DFT results

* C₈H₈I₄ in P2₁/c, +3% uniaxial strain along [010]: r²SCAN+D3(BJ) electron effective mass 1.85 m_e